CuZnBi, Ge substituting for Bi in a sheet, 1 in 8 by SevenNet-0 (machine-learned potential) → ΔE_sub 0.3 eV
Cu3Au-type Pt3Sn, Li replacing Sn (Li_Sn), substituted fraction x = 1/8 by r²SCAN+rVV10 (remark: doubtful: it includes the strain energy of another functional's geometry) → ΔE_sub -0.1 eV
MgY2Rh4P3 (space group C222), Lu replacing Y (Lu_Y), substituted fraction x = 1/6 by r2SCAN meta-GGA → ΔE_sub 0.2 eV
V2MoFe (space group Fm-3m), Mn replacing Fe (Mn_Fe), substituted fraction x = 1/8 by r2SCAN meta-GGA → ΔE_sub -0.3 eV
MgCd2Zn3S6 (space group P3m1), Se replacing S (Se_S) (site 3 of 6), substituted fraction x = 1/24 by PBEsol+D3(BJ) (remark: doubtful: it includes the strain energy of another functional's geometry) → ΔE_sub 0.6 eV
ordered Sn0.2Ge0.8 (space group C2/m), In replacing Sn (In_Sn), substituted fraction x = 1/6 by PET-OMAD-S (machine-learned potential) → ΔE_sub 0.1 eV
tetragonal WO3 (space group P4/ncc), Co substituting for W, 1 in 8 by r2SCAN meta-GGA → ΔE_sub 9.2 eV
NiAgCu2In8 (space group C222), Li substituting for Cu (next to 8 In and 2 Ni), 1 in 6 by r²SCAN+rVV10 → ΔE_sub -0.3 eV